Computed values

compound, functional, calculated smallest direct gap [eV], expt.
rock-salt scandium nitride, MS2, 1.240, smallest direct gap 2.1 eV (rock-salt)